crystal	case	method	remark	quadrupole coupling C_Q of ¹⁷O [MHz]
InGaZnO4 (amorphous, quench rate = 270 K/ps)	O atom (bonded to 4 Zn; 3.42 Å from the defect) at an O vacancy (charge 0; the missing O was bonded to 1 In, 1 Ga and 2 Zn; nearest metals Ga at 1.5 Å, Zn at 1.8 Å, In at 2.3 Å, Zn at 2.6 Å and Ga at 3.4 Å)	HSE06 on r²SCAN geometries	such values missed their lab check; a learned potential made the glass; the structure isn't a minimum in HSE06; includes a lasting rearrangement of the glass	-2.03